Simulation summary

crystal; case; theory; remark; result
scission of CH2CHCC* into CHCHCC* and H* on the (011) face of PtSi terminated by Si (axes b < a < c); -; harmonic transition-state theory on RPBE//rev-vdW-DF2; the surface itself rearranges; "log10 kf(200 °C) in s⁻¹ 5.1; log10 kf(300 °C) in s⁻¹ 6.6; log10 kf(400 °C) in s⁻¹ 7.7"
tetragonal (P42/nmc) ZrO2 with Nd on 6.25% of the cation sites and compensating vacancies on 1.56% of the O sites; stress-free, one quasi-random Zr30Nd2O63 cell; DFT-r2SCAN; not checked against measurements; "smallest of the three pseudocubic lattice parameters 5.124 angstrom; intermediate pseudocubic lattice parameter 5.133 angstrom; pseudocubic long-axis length 5.227 angstrom"
GaN (hexagonal, P63mc) with 2.78% Te occupancy on the N site (1.2×10²¹ cm⁻³); periodically repeated neutral dopants, lattice constants fixed at the undoped r2SCAN values, no SOC; TASK on r²SCAN geometries; "not checked against measurements; the valence band edge is ill-defined"; "dopant-induced energy shift of the lowest-lying state split from the valence-band edge -0.246 eV; SW of the lowest VBM sublevel 44 %; shift caused by doping in the second lowest of the levels split from the top of the valence band 0.291 eV; weight of the second-lowest split VBM level in the spectral function 50 %"
amorphous Al2O3 with 7.2 OH/nm²; "reaction iPrOH → OiPr* + H* (by O-H scission; iPrOH = isopropanol), simulation cell cross-section 1.11 nm²"; r²SCAN+rVV10; "this method missed its lab check on barriers; one patch of a glass that a learned potential made; the slab has a lower form"; "activation barrier from the adsorbed state 0.58 eV; transition-state level, with the zero of energy at the separated reactants -0.66 eV"